BEEF-vdW on rescaled rev-vdW-DF2 geometries run on atomic hydrogen incorporated interstitially just below the (111)-oriented Al surface, 2.0 H/nm², most stable site at a depth of 2.15–4.3 Å (remark: the same calculation in rev-vdW-DF2 missed its lab check on pure metals) finished: hydrogen absorption energy E_abs referenced to gas-phase 1/2 H2 (negative values are exothermic) = 0.78 eV, energy relative to the adsorbed state H* = 0.43 eV
RPBE run on pseudomorphic Au film on Pt(100) (remark: the same calculation in r2SCAN+rVV10 missed its lab check on wetting) finished: energy per atom to add ML 1, referenced to strain-free bulk metal (negative if wetting) = -0.39 eV, film growth energy per atom for monolayer 2, referenced to the relaxed bulk metal = -0.03 eV, film growth energy per atom for monolayer 3, referenced to the relaxed bulk metal = 0.01 eV, energy per unit area to cover the bare substrate with one monolayer taken from the bulk metal = -0.79 J/m2, energy released per atom on forming the first monolayer from free gas-phase atoms (positive if exothermic) = 2.85 eV, energy of the substrate-capped first monolayer relative to the uncapped overlayer, per film atom = 0.59 eV
r²SCAN+rVV10 run on zinc blende AlN with Zn on 25% of the cation sites and Hf on 25% of the cation sites, stress-free, one quasi-random Al24Zn12Hf12N48 cell finished: mean atomic charge of Al from Bader analysis = 2.49 e, mean atomic charge of Hf from Bader analysis = 2.30 e, mean atomic charge of Zn from Bader analysis = 1.07 e, mean atomic charge of N from Bader analysis = -2.08 e
HSE06 ΔSCF on r²SCAN geometries run on InGaZnO4 in the amorphous phase, In atom (neighbours O at 2.05, 2.09, 2.36 and 2.43 Å; H at 1.69 Å; nearest metal Ga at 3.12 Å; 1.69 Å from the defect) at an O vacancy holding two H (charge 0; as two H on metals; the missing O was bonded to 2 In and 1 Ga; nearest metals In at 2.0 Å, Ga at 2.0 Å, In at 2.9 Å, Ga at 3.6 Å and Ga at 3.9 Å) (remark: not checked against measurements; a learned potential made the glass; includes a lasting rearrangement of the glass) finished: In 3d XPS binding energy shift vs. the mean over In atoms in the defect-free film = -0.30 eV
RPBE-D3//r²SCAN+rVV10 run on Hf(NEt2)4 adsorbed on amorphous Al2O3 with 7.2 OH per nm², coverage 0.45 per nm², reacted: HfC16H41N4 (with H from the surface, on O) (remark: not checked against measurements; one small patch, and a learned potential made the glass; the surface is metastable, as it has a lower form; other products may be lower) finished: E_ads for reactive adsorption from the gas phase (negative if exothermic) = -2.42 eV
rev-vdW-DF2 run on H at a subsurface interstitial site of Al-terminated RuAl(100), H coverage of 1.4 atoms/nm², most favorable site at most 2.15 Å beneath the surface (remark: this method missed its lab check on pure metals; has an imaginary mode, so a lower structure may lie near) finished: hydrogen absorption energy E_abs referenced to gas-phase 1/2 H2 (negative values are exothermic) = 0.46 eV, energy relative to the adsorbed state H* = 0.72 eV
DFT (LDA) run on Pca2_1 Hf0.5Zr0.5O2:(La,Ge) with 12.5% La and 6.25% Ge on the cation sublattice and 3.12% charge-compensating V_O on the O sublattice, cell and ions relaxed to zero stress, single Hf13Zr13La4Ge2O62 SQS cell, single-domain state, 1 along the long axis, 3 along P measured from the fluorite phase (remark: not checked against measurements; the polar phase is strongly distorted) finished: piezoelectric tensor element e33 = -0.38 C/m², piezoelectric tensor element e31 = 0.31 C/m², piezoelectric tensor element e32 = -0.21 C/m², piezoelectric tensor element e15 = 0.47 C/m², piezoelectric tensor element e24 = 1.16 C/m²
r²SCAN+rVV10 run on SiH4 adsorbed at the hydroxylated (001) surface of anatase TiO2, with a terminal OH density of 4.7 nm⁻², adsorbed without dissociation, 0.78/nm² (remark: the real surface's reconstruction is left out) finished: Q_Bader(adsorbate), net = 0.02 e, adsorption-induced change in vacuum level, ΔE_vac = -0.02 eV
DFT-r2SCAN run on O vacancy with 2 added F atoms near the amorphous SiO2/amorphous InGaZnO4 interface, in the amorphous InGaZnO4, 2.2 Å away from interface 1 (remark: one site in one model; a lower structure may be missing; not checked against measurements) finished: EB (bound if positive) relative to 2 separate interstitial F atoms at 5.1 Å in a-InGaZnO4, for EF = E_VBM(a-InGaZnO4) = 0.64 eV, binding energy (positive if bound) relative to 2 separate atoms of interstitial F 5.1 Å into the amorphous InGaZnO4, Fermi level at mid-gap of amorphous InGaZnO4 = 2.70 eV, E_bind (>0 if bound) with respect to 2 separate F_i at 5.1 Å inside a-InGaZnO4, EF at the a-InGaZnO4 conduction-band minimum = 2.70 eV
LAK on r²SCAN geometries run on amorphous InZnO_x (In/Zn = 1/5), O atom (bonded to 2 In and 2 Zn; 3.76 Å from the defect) at interstitial H (charge +1; as a hydroxyl; nearest metals Zn at 2.3 Å, Zn at 2.4 Å, Zn at 2.4 Å, Zn at 2.5 Å and Zn at 2.9 Å) (remark: such values missed their lab check; a learned potential made the glass; includes a lasting rearrangement of the glass) finished: NQCC C_Q for ¹⁷O = -2.26 MHz
r²SCAN+rVV10 run on one Bi atom on free-standing monolayer 1H-MoSe2 with two Se vacancies, one in each face and as close as they can be (remark: not checked against measurements) finished: energy barrier for passing through the monolayer from the landing site = 2.47 eV
DFT-HSE06 run on ferroelectric orthorhombic HfO2, (F_O–N_O) defect complex, ground-state structure at each charge state q (remark: not checked against measurements) finished: relaxation volume ΔV_rel of the +1 charge state, Fermi energy at the valence band edge = 2.6 Å^3, relaxation volume for q = +1, EF at the CBM = 4.1 Å^3
r²SCAN molecular dynamics run on SiC in F-43m, struck C lattice atom, [0.75 0.4 1] knock-on in a 184-atom cell at 0 K, 4-fold coordinated by Si, launched 54° from the vector to a bonded neighbour, initial line of flight passing 1.0 Å from the C atom 2.9 Å ahead (remark: not checked against measurements; from the kinematics of one head-on collision with a free atom) finished: kinematic threshold energy Eth of incident Xe ions for any lasting lattice damage = 84.6 eV, electron beam energy threshold for any lasting displacement damage = 127 keV
optB88-vdW//rev-vdW-DF2 run on atomic H adsorbed on Al-terminated θ-CuAl2(001) precovered with 2.2 acac per nm², 1.83 nm² cell, acac: acetylacetonate (remark: the same calculation in rev-vdW-DF2 missed its lab check on clean surfaces; the layer has a lower arrangement that the search missed; the clean surface's cell may differ in width) finished: change in E_ads with respect to the pristine surface (positive = less strongly bound) = -0.18 eV
r²SCAN+rVV10 run on Sc-doped polar orthorhombic HfO2 (Pca2₁) with Sc on 12.5% of cation sites and charge-compensating vacancies on 3.12% of O sites, zero stress, single Hf28Sc4O62 SQS cell, homogeneous polarization switching with polar and spacer layers interchanged (remark: not checked against measurements) finished: ferroelectric switching barrier = 61.8 meV per formula unit, E_reversed − E_initial (dopants fixed in place) = 27.6 meV per formula unit, spontaneous polarization Ps (half the switched charge along c) = 44.9 μC cm⁻²
RPBE on rescaled rev-vdW-DF2 geometries run on H at a subsurface interstitial site of Al-terminated Al3Ta(110), 1.4 H/nm², most stable site at a depth of 2.15–4.3 Å (remark: the same calculation in rev-vdW-DF2 missed its lab check on pure metals) finished: hydrogen absorption energy E_abs referenced to gas-phase 1/2 H2 (negative values are exothermic) = 0.63 eV, energy relative to the adsorbed state H* = 0.47 eV
RPBE//rev-vdW-DF2 run on reaction Co(Me-amd)2(g) + 2/3 Si3H8(g) → CoSi2(s) + HMe-amd(g) + CH3NCNCH3(g) + 1/2 C2H4(g) + 8/3 H2(g), HMe-amd: N,N'-dimethylacetamidine, Me-amd: N,N'-dimethylacetamidinate (remark: this method missed its lab check, putting depositions too far uphill) finished: reaction energy without zero-point or thermal corrections = -1.39 eV, reaction free energy ΔG(T = 200 °C, pi = 1 bar for each gas) = -3.44 eV, reaction free energy ΔG(T = 300 °C, pi = 1 bar for each gas) = -3.83 eV, reaction free energy ΔG(T = 400 °C, pi = 1 bar for each gas) = -4.22 eV
PBE0-D3(BJ) run on gaseous Nb(NtBu)Me3 finished: Nb-N internuclear separation (center-ligand) = 1.733 angstrom, Nb-C internuclear separation (center-ligand) = 2.161 angstrom, IAO atomic charge at the Nb centre = 1.33 e, q_Bader(Nb), central atom = 2.19 e
optB88-vdW//rev-vdW-DF2 run on CHCC(C)CHCHC* → CHCCCHCHC* + C* on Ir(211) (remark: not checked against measurements) finished: surface reaction energy ΔE, each adsorbate in its own cell = -0.10 eV
optB88-vdW//rev-vdW-DF2 run on Co(acac)3 adsorbed on Al/Co-terminated CoAl(110), acac: acetylacetonate (remark: the same calculation in rev-vdW-DF2 missed its lab check on binding energies) finished: ΔG of adsorption at 200 °C and a pressure of 10 Pa, harmonic adsorbate model = -0.46 eV, ΔG of adsorption at 300 °C and a pressure of 10 Pa, harmonic adsorbate model = -0.08 eV, ΔG of adsorption at 400 °C and a pressure of 10 Pa, harmonic adsorbate model = 0.30 eV
DFT-r2SCAN run on amorphous mixed oxide of indium, gallium and zinc in the atomic proportions 2:1:2, Zn atom (bonded to 4 O at 1.92 to 1.99 Å), defect-free quenched configuration #1 (remark: such values missed their lab check; a learned potential made the glass) finished: ⁶⁷Zn quadrupole coupling constant (C_Q) = 16.1 MHz, quadrupolar asymmetry = 0.25
a collision-limit estimate on CCSD(T)//PBE0-D3(BJ) with Lindemann falloff run on gas-phase reaction AlBrI2 → AlBrI + I (remark: not checked against measurements) finished: log10 of the upper limit to the rate constant in s⁻¹ at 300 °C in 100 Pa of N2 = -16.3
r²SCAN+rVV10 run on clean Si(001)-2×1 with −3.0% in-plane biaxial strain, reaction P (adatom) + Si (top layer) → P (top layer) + Si (adatom) (an adatom's exchange into the top layer), 2.22 nm² slab cell (remark: not checked against measurements) finished: ΔrE = 0.44 eV, ΔEr to the product at the lowest-energy site found = -0.03 eV
PBE0-D3(BJ) run on gas-phase reaction InH2(SMe) → InH2 + SMe finished: length of the In-S bond to the dissociating ligand before dissociation = 2.377 angstrom, total bond order to the leaving ligand (Wiberg-Mayer analysis) = 1.11, inverse compliance constant of the breaking bond = 186 N/m, net Bader charge on the leaving group in the reactant = -0.46 e, bond snapping energy (electronic, unrelaxed fragments) = 317 kJ mol⁻¹